{"formula": "amorphous HfOF2 (a-HfOF2)", "case": "ligand transfer F* + Sn(acac)2 → acac* + SnF(acac), which hands acac to a top Hf atom (originally bonded to 6 F), periodic surface cell, 1.39 nm² in area", "xc": "r²SCAN+rVV10", "remark": "one site of one small amorphous model", "bond length of the newly formed O–Hf bond in the product state [Å]": 2.06}
{"formula": "gaseous OsO3F", "case": "name: fluorotrioxoosmium", "xc": "binary-encounter-Bethe (BEB) theory on G0W0 levels//ωB97X-D3(BJ)", "remark": "not checked against measurements", "total ionization cross section at an incident electron energy of 70 eV [Å²]": 9.56, "total ionization cross section at an incident electron energy of 100 eV [Å²]": 9.98, "total ionization cross section at an incident electron energy of 200 eV [Å²]": 8.84, "total ionization cross section at an incident electron energy of 500 eV [Å²]": 5.67, "total ionization cross section at an incident electron energy of 1000 eV [Å²]": 3.57}
{"formula": "amorphous In-Ga oxide (In:Ga = 1:2)", "case": "In atom (neighbours O at 2.02, 2.07, 2.17, 2.18 and 2.24 Å; nearest metal Ga at 3.08 Å; 3.07 Å from the defect) at an O vacancy (charge +2; the missing O was bonded to 1 In and 2 Ga; nearest metals Ga at 2.4 Å, In at 2.5 Å, Ga at 2.5 Å, In at 3.1 Å and Ga at 3.6 Å)", "xc": "HSE06 on r²SCAN geometries", "remark": "such values missed their lab check, which had only other elements; a learned potential made the glass; includes a lasting rearrangement of the glass", "C_Q(¹¹⁵In) [MHz]": -253, "EFG asymmetry parameter η": 0.41}
{"formula": "perovskite BaZrO3 with 1 Ga for Zr and 1 F for O in 8 formula units", "case": "lowest arrangement found, stress-free, space group P1, pseudocubic axes a ≤ b ≤ c", "xc": "PBEsol", "remark": "not checked against measurements; its symmetry isn't settled", "lattice parameter a [Å]": 4.141, "lattice constant b [Å]": 4.141, "unit-cell edge length c [Å]": 4.193, "V/f.u. [Å³]": 71.91, "average M–X–M angle between connected octahedra [deg]": 173.6}
{"formula": "zinc-blende GaAs", "sg": "F-43m", "case": "Ga on As's site next to N on As's site, charge +1, spin 1/2, about C1 symmetry, nucleus: Ga with 3 Ga at 2.46 to 2.56 Å, part of the defect and with the most spin", "xc": "r²SCAN on HSE06 geometries", "remark": "the isotropic part lacks core polarization; in a test radical the isotropic part was over 25% off the all-electron value", "isotropic hf interaction constant a of ⁶⁹Ga [MHz]": -139, "axial hyperfine coupling constant b of ⁶⁹Ga (with A∥ = a + 2b) [MHz]": 82.5}
{"formula": "decomposition of adsorbed WOCl4 to adsorbed WOCl3 and adsorbed Cl on silicon-terminated tetragonal WSi2(112) with 6.4 preadsorbed chlorine atoms per square nanometer", "case": "slab area 1.24 × 10⁻¹⁴ cm² per cell", "xc": "r²SCAN+rVV10//rev-vdW-DF2", "remark": "the same calculation in rev-vdW-DF2 missed its lab check on clean surfaces' barriers; the layer has a lower arrangement that the search missed; the surface itself rearranges; may include a further rebuilding of the surface; any barrier to entering the layer is left out; only an estimate, as no saddle converged", "ETS relative to the gas-phase reactant [eV]": 0.16}
{"formula": "pristine MgO(100)", "case": "surface Mg atom (bonded to 5 O, and to F of the adsorbate; 0.1 Å above the adsorbate-free surface's top heavy atom) beside reacted NF3 (split into FN (on Mg and O) and 2 × F (on Mg)), adsorbate coverage of 0.71 per nm²", "xc": "HSE06 ΔSCF on r²SCAN+rVV10 geometries", "remark": "its lab check passed, but had no case like this; its calibration, in a metal, may not carry over; other products may be lower", "EB(Mg 2p3/2) (adsorbate-free surface E_vac = 0, calibrated to one experimental line) [eV]": 54.22}
{"formula": "bare Ge(100) with asymmetric dimers in a p(2×2) arrangement", "case": "reaction WF6 → WF5* + F* (dissociative adsorption), slab model with a 1.28 nm² lateral cell", "xc": "r²SCAN+rVV10", "remark": "not checked against measurements", "adsorption energy before reaction (negative if bound) [eV]": -0.69, "reaction energy relative to the separated reactants [eV]": -0.60, "energy of the product at the best site found, relative to the separated reactants [eV]": -0.79}
{"formula": "zb-Al0.75Sc0.25N:Zn,Zr with Zn on 4.17% and Zr on 4.17% of cation sites", "case": "zero external stress, random alloy modelled by one Al32Sc12Zr2Zn2N48 SQS", "xc": "r²SCAN", "remark": "not checked against measurements", "lattice parameter a [Å]": 4.530}
{"formula": "amorphous phase of InGaZnO4 (3 K/ps quench)", "case": "O atom (neighbours Zn at 1.91 Å (which has 3 O), Zn at 2.06 Å (4 O), In at 2.11 Å (6 O), In at 2.17 Å (6 O); 3.09 Å from the defect) at an O vacancy with one H 2.8 Å away (charge 0; as H on metal; the missing O was bonded to 1 Ga and 3 Zn; the metals nearest to the vacant site are Zn at 1.9 Å, In at 2.2 Å, Zn at 2.6 Å, Zn at 2.7 Å and Zn at 3.1 Å)", "xc": "HSE06 on r²SCAN geometries", "remark": "not checked against measurements; a learned potential made the glass; it may ionize in a larger cell; this form is never the stable one in HSE06", "¹⁷O isotropic hyperfine coupling constant [MHz]": -50.5, "smallest-magnitude ¹⁷O A-tensor principal component [MHz]": -43.7, "principal ¹⁷O hyperfine coupling constant of intermediate magnitude [MHz]": -43.9, "largest-magnitude ¹⁷O A-tensor principal component [MHz]": -64.0}
{"formula": "OCHC(C)CHO(a) → CHC(C)CHO(a) + O(a) on the Ir(100) facet", "xc": "optB88-vdW//rev-vdW-DF2", "remark": "not checked against measurements", "reaction energy at infinite separation of the adsorbed species [eV]": 0.68}
{"formula": "clean adatom-bearing Si(111)-2×2", "case": "band of the Si-B stretch of BH3 bonded to Si (one mode per cell) at the reacting site after the step B2H6(g) → BH3* + BH3(g) (at an adatom and the nearest rest atom (bare Si and bare Si)), computational cell 1.5 nm² in area", "xc": "PBEsol", "remark": "the product may have lower forms", "ν̃_harm [1/cm]": 557}
{"formula": "gas-phase oxygen transfer Ir(hfac)(CO)2 + N2O → IrO(hfac)(CO)2 + N2", "case": "hfac: hexafluoroacetylacetonate", "xc": "PBE0-D3(BJ)//ωB97X-D3(BJ)", "remark": "the same calculation in ωB97M-V missed its lab check on activation energies; a far lower saddle may exist", "ΔHTS (298 K, singlet, step 2 of 2, vs. separated reactants) [kJ/mol]": 194.7}
{"formula": "bare monoclinic-phase HfO2 (-111) substrate", "case": "surface O atom (bonded to Hf, and to Hf of the adsorbate; 0.6 Å above the adsorbate-free surface's top heavy atom) beside the adsorbed product of the step Hf(NMe2)3* → Hf(NMe2)2* + NMe2* (earlier: Hf(NMe2)4 dissociates at its bond to NMe2), adsorbate coverage of 0.76 per nm²", "xc": "HSE06 ΔSCF on r²SCAN+rVV10 geometries", "remark": "its lab check passed, but had no case like this; the product may have lower forms", "EB(O 1s) (adsorbate-free surface E_vac = 0, calibrated to one experimental line) [eV]": 534.81, "O 1s binding energy shift relative to the substrate peak [eV]": -0.67}
{"formula": "third intermediate in the aqueous cleavage of the Si-O bond of Si(C(CH3)3)(OH)2-OSiH3 (a cluster model of a low-k film or a silane's monolayer) by HF with H3O⁺", "case": "3 further explicit waters, etchant at 1 mol/L, its parts already together, associative path; at this point: adduct", "xc": "ωB97M-V/SMD//B3LYP-D4", "Si-O Wiberg bond order (bond to the leaving group)": 0.32, "IAO atomic charge at the Si centre [e]": 1.79, "IAO charge on the leaving O [e]": -0.83, "Wiberg bond index (WBI) for the new Si-F bond": 0.53}
{"formula": "reaction Al(CH3CH(CH2)CH3)(Me-amd)* → Al(CH3CH(CH2)CH3)* + Me-amd* on Al-terminated Ni2Al3(10-11)", "case": "Me-amd: N,N'-dimethylacetamidinate", "xc": "harmonic transition-state theory on optB88-vdW//rev-vdW-DF2", "remark": "the same calculation in rev-vdW-DF2 missed its lab check on barriers; DFT didn't follow the whole path", "log10 of the forward rate coefficient in s⁻¹ at 200 °C": 4.3, "log10 of the forward rate coefficient in s⁻¹ at 300 °C": 6.0, "log10 of the forward rate coefficient in s⁻¹ at 400 °C": 7.2, "log10 of the backward rate constant in site⁻¹ s⁻¹ at 300 °C and unit coverages": 5.3}
{"formula": "α-cristobalite SiO2(101) surface with 4.9 single silanol groups per nm²", "case": "band of the Si-O stretch of OH bonded to Hf and Si (one mode per cell) at the reacting site after the step O-HfBr3* + H → O-HfBr2* + HBr (earlier: HfBr4 binds at O-H and loses Br as HBr), computational cell 1.6 nm² in area", "xc": "rev-vdW-DF2", "remark": "such values missed their lab check in r2SCAN+rVV10; the product may have lower forms; less sure, as it couples to atoms that were held", "ν̃_harm [1/cm]": 776}
{"formula": "I_Si defect 4.5 Å beneath the Mo/Si-terminated tetragonal MoSi2(110) surface", "xc": "BEEF-vdW on rescaled rev-vdW-DF2 geometries", "remark": "the same calculation in rev-vdW-DF2 missed its lab check on pure metals", "substitution energy of I for Si (I referenced to gas-phase HI minus ½ H2, Si to solid Si) [eV]": 4.78}
{"formula": "gas-phase abstraction from VOCl3 by CH3 to form VOCl2 and CH3Cl", "xc": "transition-state theory with Eckart tunneling on r²SCAN-D4//ωB97X-D3(BJ)", "remark": "not checked against measurements", "log10 k_HPL at 100 °C (k in cm³/molecule/s)": -12.4, "log10 k_HPL at 200 °C (k in cm³/molecule/s)": -12.3, "log10 k_HPL at 300 °C (k in cm³/molecule/s)": -12.3, "log10 k_HPL at 400 °C (k in cm³/molecule/s)": -12.2}
{"formula": "cassiterite (tin(IV) oxide)", "case": "Tc incorporated on the Sn sublattice, net spin moment: 2 μB for charge +1, 3 μB for charge 0", "xc": "r²SCAN", "remark": "such values missed their lab check", "E(q = +1, Req of q = 0) − E(q = +1, Req of q = +1) [eV]": 0.72, "Huang-Rhys parameter for charge state +1, from the relaxed geometry of charge state 0": 12, "effective phonon energy at charge +1, +1/0 configuration coordinate [meV]": 53, "E(q = 0, Req of q = +1) − E(q = 0, Req of q = 0) [eV]": 0.77, "Huang-Rhys parameter for charge state 0, from the relaxed geometry of charge state +1": 12, "effective phonon energy at charge 0, +1/0 configuration coordinate [meV]": 55}
{"formula": "non-crystalline In-Zn oxide of metal composition In:Zn = 2:1", "case": "In atom (neighbours O at 2.09, 2.16, 2.19, 2.23 and 2.32 Å; H at 1.87 Å; nearest metal In at 3.00 Å; 1.87 Å from the defect) at interstitial H (charge -1; as H on metal; nearest metals In at 1.9 Å, In at 1.9 Å, In at 2.5 Å, In at 3.1 Å and In at 3.4 Å)", "xc": "r²SCAN ΔSCF", "remark": "not checked against measurements; a learned potential made the glass; the structure isn't a minimum in HSE06; usually not the lowest form at this charge; includes a lasting rearrangement of the glass; without the cell's charged background, about 0.2 eV higher per unit of positive charge", "In 3d core-level binding energy shift relative to the In average in the defect-free film [eV]": 0.01}
{"formula": "hexagonal gallium mononitride", "case": "As incorporated on the N sublattice complexed with a N self-interstitial, net spin moment: 1 μB for charge +2, 0 μB for charge +1", "xc": "HISS", "remark": "it has rearranged away from the named sites; one charge is never the lowest (negative U); the pair isn't bound at some charges; such values missed their lab check", "emission bandwidth at 0 K for electron capture by a center of charge +2 [eV]": 0.43, "luminescence band width at 0 K for capture of a hole by the defect with charge +1 [eV]": 0.40}
{"formula": "a-InGaZnO (In:Ga:Zn = 2:3:1)", "case": "Ga atom (bonded to 4 O; to 5 O without the defect; 2.66 Å from the defect) at an O vacancy holding two H (charge +2; as one H on metal and a hydroxyl; the missing O was bonded to 2 In and 2 Ga; nearest metals Ga at 1.9 Å, Ga at 2.4 Å, In at 2.5 Å, In at 3.0 Å and In at 3.4 Å)", "xc": "LAK on r²SCAN geometries", "remark": "such values missed their lab check; a learned potential made the glass", "quadrupole interaction constant C_Q of the ⁷¹Ga nucleus [MHz]": -12.7}
{"formula": "SiC", "sg": "P63mc", "case": "Ta on Si's site at the threading edge (a-type) dislocation, 4H polytype, Burgers vector 1/3⟨11-20⟩, line along [0001], glide plane (1-100), lowest core structure found, one defect per 10.1 Å of line", "xc": "r²SCAN", "shortest interatomic distance from Ta in the bulk crystal (charge state +1) [Å]": 2.02, "Löwdin atomic charge on Ta in the bulk (q = +1) [e]": 1.27}
{"formula": "an O vacancy near the interface of amorphous ZrO2 on amorphous SiO2", "case": "1.4 Å into the amorphous SiO2 from interface 2, at a site bonded to 2 Si + 1 Zr", "xc": "HSE06", "remark": "one site in one model", "M_tot (spin) for charge state 0 [Bohr magnetons]": 0.00, "d_min(Si-Zr) across the vacancy, q = 0 [Å]": 2.90}
{"formula": "amorphous Si2N2O with 1.7 NH2, 3.4 OH and 3.4 NH per nm²", "case": "etch step (*N)(*O)2Si(NH2) + HF(g) + HF(g) → (*O)2SiF(NH2) + *NH + HF(g) (HF breaking the Si-N back bond, with a second HF as the proton's relay), at the Si that starts bonded to O at 1.63, O at 1.64, N at 1.71 and N at 1.72 Å, whose 1.72 Å bond breaks, 1.18 nm² cell", "xc": "rev-vdW-DF2//r²SCAN+rVV10", "remark": "not checked against measurements; its edge-sharing tetrahedra may be unusually reactive; one patch of a glass that a learned potential made; one site of one small amorphous model; the surface is metastable, as it has a lower form", "ΔE_rxn with reactants and products at infinite separation [eV]": -0.44, "ΔE_rxn from isolated reactants to adsorbed products (before desorption) [eV]": -0.91, "desorption energy of the gas-phase product [eV]": 0.47}
{"formula": "bare Rh(111) substrate", "case": "ordered monolayer of the carboxylic acid C12H24O2 (R-COOH → RCOO* + ½ H2, R = undecyl), packing density 4.6 molecules/nm², 2 per supercell", "xc": "optB88-vdW on rev-vdW-DF2 geometries", "remark": "this kind of calculation missed its lab check; such changes were mostly too negative; noisy by about 0.05 eV", "work function difference (coated minus uncoated) [eV]": -1.50}
{"formula": "the reaction CH3CHCCHCCHCH* → CH3CCCHCCHCH* + H* on Co/Si-terminated CoSi2(110)", "xc": "harmonic transition-state theory on optB88-vdW//rev-vdW-DF2", "remark": "the same calculation in rev-vdW-DF2 missed its lab check on barriers", "log10 of the forward rate coefficient in s⁻¹ at 200 °C": 0.6, "log10 of the forward rate coefficient in s⁻¹ at 300 °C": 2.7, "log10 of the forward rate coefficient in s⁻¹ at 400 °C": 4.3, "log10 of the backward rate constant in site⁻¹ s⁻¹ at 300 °C and unit coverages": 8.2}
{"formula": "Si-Cl bond scission by HF in the halogen-etched Si model cluster Si(SiH3)3-Cl in water", "case": "no further explicit waters, etchant at 1 mol/L, direct path with no adduct", "xc": "ωB97M-V/C-PCM//B3LYP-D4", "remark": "this method missed its lab check", "overall free-energy barrier ΔG‡ (25 °C, largest climb from the reactants or any earlier minimum) [kJ/mol]": 151.8, "log10(k_Eyring/s⁻¹) per bond at 25 °C with 1 mol/L etchant": -13.8}
{"formula": "reaction Ni(tmeda)Cl2* → Ni(CH3N(CH3)CH2CHN(CH3)CH3)Cl2* + H* on Al/Ni-terminated NiAl(110) precovered with 11.0 H per nm²", "case": "1.64 nm² cell, tmeda: tetramethylethylenediamine", "xc": "harmonic transition-state theory on rev-vdW-DF2", "remark": "this method missed its lab check on clean surfaces' barriers; the surface itself rearranges; may be too fast, as any rise to the separated fragments isn't counted", "log10 of the forward rate coefficient in s⁻¹ at 200 °C": -14.0, "log10 of the forward rate coefficient in s⁻¹ at 300 °C": -9.3, "log10 of the forward rate coefficient in s⁻¹ at 400 °C": -6.0, "common logarithm of the reaction probability per surface collision from the gas phase at 300 °C, layer blocking not included": -11.0}
{"formula": "gas-phase reaction ScClF2 + HF → ScF3 + HCl", "xc": "collision-limit rate theory on r²SCAN-D4//ωB97X-D3(BJ)", "remark": "the same calculation in ωB97M-V missed its lab check on rates; no saddle was found, and the real rate may be far lower", "log10 rate constant (upper bound, cm3 molecule-1 s-1, 100 °C, high-P limit)": -9.3, "log10 rate constant (upper bound, cm3 molecule-1 s-1, 200 °C, high-P limit)": -9.2, "log10 rate constant (upper bound, cm3 molecule-1 s-1, 300 °C, high-P limit)": -9.2, "log10 rate constant (upper bound, cm3 molecule-1 s-1, 400 °C, high-P limit)": -9.2}
{"formula": "non-crystalline Ga-Zn oxide of metal composition Ga:Zn = 2:1", "case": "O atom (bonded to 2 Ga and 2 Zn; 2.74 Å from the defect) at interstitial H (charge +1; as a hydroxyl; nearest metals Ga at 2.5 Å, Ga at 2.6 Å, Ga at 2.7 Å, Zn at 2.9 Å and Ga at 2.9 Å)", "xc": "r²SCAN", "remark": "such values missed their lab check; a learned potential made the glass; includes a lasting rearrangement of the glass", "¹⁷O quadrupolar coupling constant C_Q [MHz]": -4.50, "EFG asymmetry parameter η": 0.27}